Calculated properties

At the r²SCAN+rVV10 with HSE06 band edges level, a film of cubic MnO(100) on TiO2(110) (P4_2/mnm) shows a valence offset (film less substrate) of 1.43 eV and a conduction offset (film less substrate) of 1.06 eV.
At the r²SCAN+rVV10 with HSE06 band edges level, I4/mmm BaO2(110) on Pc Ag2ZnSiO4(010) shows a valence offset (film less substrate) of 0.585 eV and a conduction offset (film less substrate) of 2.26 eV.
According to r²SCAN+rVV10 with HSE06 band edges, a film of monoclinic MgGeO3(110) on tetragonal ZrO2(001) has a valence offset (film less substrate) of 0.778 eV and a conduction offset (film less substrate) of -0.329 eV.
According to r²SCAN+rVV10 with HSE06 band edges, a film of monoclinic Ga2Se3(010) on half-Heusler YNiSb(110) has a valence offset (film less substrate) of -1.10 eV and a conduction offset (film less substrate) of 0.552 eV.
According to r²SCAN+rVV10 with HSE06 band edges, Fd-3m Co3O4(110) on R3c BiFeO3(11-20) has a valence offset (film less substrate) of 0.380 eV and a conduction offset (film less substrate) of 0.201 eV.
According to r²SCAN+rVV10 with HSE06 band edges, a film of rhombohedral CuRhO2(10-11) on chalcopyrite AgAlTe2(103), fit 2 has a valence offset (film less substrate) of -0.471 eV and a conduction offset (film less substrate) of -0.142 eV.
At the r²SCAN+rVV10 with HSE06 band edges level, a film of rock-salt HoN(100) on cubic Cs2PtCl6(110) (remark: 4f levels left out) shows a valence offset (film less substrate) of 2.25 eV and a conduction offset (film less substrate) of -0.0735 eV.
According to r²SCAN+rVV10 with HSE06 band edges, Fm-3m Mg2Ge(110) on P3m1 CuScS2(11-20) has a valence offset (film less substrate) of 1.23 eV and a conduction offset (film less substrate) of -0.197 eV.
According to r²SCAN+rVV10 with HSE06 band edges, a film of orthorhombic perovskite NaMgF3(001) on rhombohedral BiFeO3(11-20) has a valence offset (film less substrate) of -3.78 eV and a conduction offset (film less substrate) of 2.44 eV.
According to r²SCAN+rVV10 with HSE06 band edges, P42/ncm AuI(001) on P3121 BaZnO2(10-12), fit 2 has a valence offset (film less substrate) of 1.04 eV and a conduction offset (film less substrate) of -0.841 eV.
At the r²SCAN+rVV10 with HSE06 band edges level, a film of orthorhombic BeSiN2(010) on cubic ZrO2(110) shows a valence offset (film less substrate) of 1.19 eV and a conduction offset (film less substrate) of 2.69 eV.
At the r²SCAN+rVV10 with HSE06 band edges level, a film of hexagonal CdS(11-20) on hexagonal BN(0001) shows a valence offset (film less substrate) of 0.258 eV and a conduction offset (film less substrate) of -3.07 eV.
According to r²SCAN+rVV10 with HSE06 band edges, a film of orthorhombic RuAs2(101) on cubic InP(110) has a valence offset (film less substrate) of 0.238 eV and a conduction offset (film less substrate) of -0.145 eV.
According to r²SCAN+rVV10 with HSE06 band edges, a film of rock-salt MgO(100) on cubic ZnGa2O4(100) has a valence offset (film less substrate) of 2.05 eV and a conduction offset (film less substrate) of 4.32 eV.
At the r²SCAN+rVV10 with HSE06 band edges level, Pmc21 ScAlN2(010) [wurtzite (10-10)] on Pm-3m SrTiO3(110), fit 2 shows a valence offset (film less substrate) of 1.02 eV and a conduction offset (film less substrate) of 1.89 eV.
At the r²SCAN+rVV10 with HSE06 band edges level, a film of rhombohedral KDyS2(0001) on cubic SiC2N4(100) (remark: 4f levels left out) shows a valence offset (film less substrate) of 3.18 eV and a conduction offset (film less substrate) of 0.780 eV.